InGa<sub>2</sub>NAsP in Cm by GGA-PBEsol -> total energy with respect to the Pm configuration with 67% unlike-atom pairs 5.304 meV/atom
Ag<sub>8</sub>Al<sub>3</sub>Ga<sub>3</sub> in Pm, Pm atomic arrangement with 29% mixed pairs by DFT-LDA (remark: doubtful: it includes the strain energy of another functional's geometry) -> total energy with respect to the Pm configuration with 67% unlike-atom pairs -4.963 meV/atom